Simulation summary

When Sr2CuZn3 (Fmmm) is calculated with r²SCAN, the NN Cu–Zn separation is 2.50 Å and the NN Sr–Zn separation is 3.32 Å.
We ran r²SCAN on TiNi<sub>2</sub>Pt<sub>9</sub> (P4/mmm) and found that its NN Ni–Pt separation is 2.68 Å, its nearest-neighbour spacing d(Pt–Pt) is 2.73 Å and its NN Ti–Pt separation is 2.74 Å.
When Ba3Sn2S7 (P21/c) is calculated with r2SCAN+rVV10, the NN Sn–S separation is 2.34 Å and the NN Ba–S separation is 3.07 Å.
When Sc<sub>2</sub>NbZn (P4/mmm) is calculated with r²SCAN, the NN Sc–Zn separation is 2.89 Å and the NN Sc–Nb separation is 3.07 Å.
When LaAgCu2F8 (I-4) is calculated with r2SCAN+U, the NN Cu–F separation is 1.89 Å, the NN La–F separation is 2.40 Å and the NN Ag–F separation is 2.51 Å.
When NbMnFeGe (F-43m) is calculated with r²SCAN, the NN Fe–Ge separation is 2.61 Å and the NN Nb–Mn separation is 2.61 Å.
When C<sub>2</sub>H<sub>8</sub>BiGeNS<sub>4</sub> (P2<sub>1</sub>) is calculated with r2SCAN+rVV10, the NN N–H separation is 1.03 Å, the NN H–C separation is 1.09 Å, the NN Ge–S separation is 2.19 Å and the NN Bi–S separation is 2.70 Å.
When SrSn2Ge2 (P-3m1) is calculated with r²SCAN, the NN Sn–Ge separation is 2.72 Å and the NN Sr–Ge separation is 3.31 Å.
When FeCoAl<sub>2</sub> (I4/mmm) is calculated with r²SCAN, the NN Co–Al separation is 2.50 Å and the NN Fe–Al separation is 2.50 Å.
We ran r2SCAN+rVV10 on C7H12NO5P (P-1) and found that its NN H–O separation is 1.00 Å, its NN H–N separation is 1.03 Å, its NN C–H separation is 1.08 Å, its NN C–O separation is 1.35 Å, its nearest-neighbour spacing d(C–C) is 1.38 Å and its NN P–O separation is 1.51 Å.
When La<sub>4</sub>PtGa (P2<sub>1</sub>/m) is calculated with r²SCAN, the NN La–Pt separation is 2.90 Å and the NN La–Ga separation is 3.12 Å.
When C<sub>26</sub>H<sub>24</sub>CuF<sub>2</sub>N<sub>4</sub>O<sub>8</sub> (P-1) is calculated with r2SCAN+rVV10, the NN H–O separation is 0.98 Å, the NN N–H separation is 1.01 Å, the NN H–C separation is 1.08 Å, the NN C–O separation is 1.24 Å, the NN N–C separation is 1.33 Å and the NN C–F separation is 1.35 Å.
We ran r2SCAN+rVV10 on RbPdVS<sub>4</sub> (I4/mcm) and found that its NN V–S separation is 2.15 Å, its NN Pd–S separation is 2.33 Å and its NN Rb–S separation is 3.40 Å.
We ran r²SCAN on FeSn<sub>4</sub> (I4/mmm) and found that its NN Fe–Sn separation is 2.73 Å.
When Rb<sub>3</sub>HgNp<sub>3</sub>S<sub>8</sub> (C2/m) is calculated with r2SCAN+rVV10, the NN Hg–S separation is 2.47 Å, the NN Np–S separation is 2.69 Å and the NN Rb–S separation is 3.28 Å.
When ZnCoPu<sub>2</sub>O<sub>8</sub> (Cmmm) is calculated with r2SCAN+U, the NN Pu–O separation is 1.90 Å, the NN Co–O separation is 1.94 Å and the NN Zn–O separation is 1.94 Å.
We ran r2SCAN+rVV10 on K3PaCl7 (Cm) and found that its NN Pa–Cl separation is 2.67 Å and its NN K–Cl separation is 3.00 Å.
We ran r²SCAN on Mn<sub>5</sub>B<sub>3</sub> (I4/mcm) and found that its nearest-neighbour spacing d(B–B) is 1.80 Å and its NN Mn–B separation is 2.15 Å.
When CaYCo (C2/m) is calculated with r²SCAN, the nearest-neighbour spacing d(Co–Co) is 2.27 Å, the NN Y–Co separation is 2.88 Å and the NN Ca–Co separation is 2.91 Å.
When YFeSi<sub>2</sub> (P2<sub>1</sub>/m) is calculated with r²SCAN, the NN Fe–Si separation is 2.23 Å and the NN Y–Si separation is 2.88 Å.
When RbThTe2Br (P21/m) is calculated with r2SCAN+rVV10, the NN Th–Br separation is 2.83 Å, the NN Th–Te separation is 3.07 Å and the NN Rb–Br separation is 3.38 Å.
When Hg<sub>6</sub>SnP<sub>4</sub>Cl<sub>6</sub> (P2<sub>1</sub>3) is calculated with r²SCAN, the nearest-neighbour spacing d(P–P) is 2.19 Å, the NN Hg–P separation is 2.46 Å, the NN Sn–Cl separation is 2.60 Å and the NN Hg–Cl separation is 2.83 Å.
When HfTiRuRh (F-43m) is calculated with r²SCAN, the NN Hf–Rh separation is 2.74 Å, the NN Hf–Ru separation is 2.74 Å and the NN Ti–Ru separation is 2.74 Å.
We ran r²SCAN on Nb<sub>14</sub>PdPt (Cmmm) and found that its nearest-neighbour spacing d(Nb–Nb) is 2.77 Å, its NN Nb–Pd separation is 2.79 Å and its NN Nb–Pt separation is 2.79 Å.